Simulation summary

Fe5ScTa4 (P4/mmm, No. 123), (110) face, 8.6 Å slab; r²SCAN; electronic density of states near the Fermi level (within about 0.2 eV) 0.829 states/eV per atom; electron spin polarization in an energy window around EF 5.13 %; largest local spin magnetic moment μ_spin 2.375 μ_B